First-principles data

HSE predicts that BaTa2O6 (barium metatantalate) in Pmc2_1, no. 26 has a volume of 14.0 Å³/atom. r²SCAN gives CaRhGa6 in P4/mmm, no. 123 a density of 6.31 g/cm³, an energy above competing phases of 13 meV/atom, a cohesive energy of 3.54 eV/atom and a states at Fermi level of 0.29 per eV per atom. r²SCAN gives Ce3Zr5O16 in C222, no. 21 an energy of a vacancy of O in a face of 1.85 eV. DD-r2SCANH with spin-orbit coupling gives lakargiite (calcium zirconate) an excess of the least direct gap over the band gap by DD-r2SCANH of 0.00 eV. r²SCAN predicts that LaZn2Al2 in I4/mmm, no. 139 has a shear modulus of 55 GPa and a Young's modulus of 135 GPa. r²SCAN gives Sc2Fe3Ga4 in Cmc2_1, no. 36 a density of 6.39 g/cm³, an energy above competing phases of 113 meV/atom, a cohesive energy of 4.03 eV/atom and a states at Fermi level of 0.42 per eV per atom. r²SCAN predicts that the (110) surface of (NH4)2NaInF6 in Fm-3m (remark: perhaps lowered by a distortion) has a surface energy of 0.43 J/m2. r²SCAN gives neutral v_C in V2RhC in P6_3/mmc, no. 194 a change of the net moment by a vacancy of 1.63 μB.